DFT results

interstitial H in the near-interface region of the Al2SiO5/GaN(0001) system, 5.0 Angstrom into the amorphous Al2SiO5 layer from interface 1, the Ga-face (0001) GaN/Al2SiO5 interface, +1 state bonded to 1 O, -1 state bonded to 1 Si, Fermi level at the top of the GaN valence band, against H2 molecules by r²SCAN (remark: one site in one model; not checked against measurements) → formation energy (charge +1) -2.52 eV, formation energy (charge -1) 2.64 eV
OH* on N(CH3)2-precovered Mo(321), 3.6 N(CH3)2 nm⁻², 1.11 nm² surface supercell by r2SCAN+rVV10//rev-vdW-DF2 (remark: the same calculation in rev-vdW-DF2 missed its lab check on clean surfaces) → formation energy (against H2O(g) and H2(g)) -1.75 eV, change in adsorption energy from the clean surface (positive if weaker) 0.24 eV
interstitial H near the interface of HfO2/SiO2 on Si(001), 2.0 Å into the amorphous HfO2 from interface 3, the second interface of SiO2 with HfO2, bonded to 1 O at charge +1, bonded to 2 Hf at charge -1, Fermi level at the VBM of Si, against H2 molecules by r²SCAN (remark: one site in one model; its depth differs with its charge; not checked against measurements) → formation energy (charge -1) 0.42 eV
interstitial O atom in the vicinity of the a-La2O3/a-SiO2 interface, 2.0 Å into the amorphous SiO2 from interface 1, bonded to 1 La + 1 O + 1 Si at charge 0, bonded to 2 Si at charge -2, Fermi level at the VBM of amorphous La2O3, against O2 molecules by HISS (remark: one site in one model; includes a wider rearrangement of the stack; not checked against measurements) → formation energy (charge -2) 4.03 eV
O adatom on the Rh(211) surface with an initial C areal density of 5.6 nm⁻², 1.07 nm² surface supercell by RPBE//rev-vdW-DF2 (remark: the same calculation in rev-vdW-DF2 missed its lab check on clean surfaces; the surface itself rearranges; the layer has a lower arrangement that the search missed) → formation energy (against H2O(g) and H2(g)) 0.59 eV, change in adsorption energy from the clean surface (positive if weaker) 0.22 eV
Ru(tmm)(CO)2 adsorbed on Al/Ru-terminated RuAl(110), tmm: trimethylenemethane by rev-vdW-DF2 (remark: this method missed its lab check) → formation energy (against Ru(s), CH4(g), H2O(g) and H2(g)) 5.34 eV
CCHCHCO adsorbate on Ir(100) by r2SCAN+rVV10//rev-vdW-DF2 (remark: the same calculation in rev-vdW-DF2 missed its lab check) → formation energy (against CH4(g), H2O(g) and H2(g)) 4.23 eV
self-trapped holes (a peroxide at charge +2) in amorphous Ga-Zn oxide (Ga:Zn = 1:2), on atoms within a few Å of an O site at the top of the valence band, originally bonded to Zn at 1.94 Å, Zn at 1.95 Å, Zn at 1.99 Å, Zn at 2.04 Å, Fermi level at the conduction band minimum, against the perfect film by DD-PBE0 (remark: a learned potential made the glass; not checked against measurements, and a related check on crystals missed; one site in one model) → formation energy (charge +2) 5.80 eV